According to BLYP, Rh3 Th7 [P6_3mc, hexagonal] has an a of 10.243 angstrom and a unit cell dimension c of 6.448 angstrom. When it is measured, a = 10.031, c = 6.287 Å (D102).